DFT results

amorphous ternary oxide containing indium and gallium in a mole ratio of 2 to 1, O atom (bonded to 3 In and 1 Ga at 2.02 to 2.28 Å), defect-free, quenched sample 7
functional: LAK on r²SCAN geometries
remark: such values missed their lab check; a learned potential made the glass
¹⁷O quadrupole coupling constant (C_Q): 1.84 MHz

fluorinated wurtzite ZnO(10-10), with 11.9 F per nm², ligand transfer F* + AlCl(CH3)2 → Cl* + AlF(CH3)2, which hands Cl to a top Zn atom (originally bonded to 4 F and 1 O; already with 1 Cl in place of as many F), 1.34 nm² cell
functional: HSE06-D3(BJ)//r²SCAN+rVV10
remark: not checked against measurements; the surface is metastable, as it has a lower form
ΔE of the deepest bound state found vs. the separated reactants: -2.46 eV
energy of the separated products relative to the most strongly bound state found: 1.76 eV